First-principles data

In the lab, Te (P3121) shows an electron affinity of 4.6 eV. PBEsol gives the (010) surface of tellurium (P212121, no. 19) (17.0 Å film) an electron affinity χ of 4.4 eV.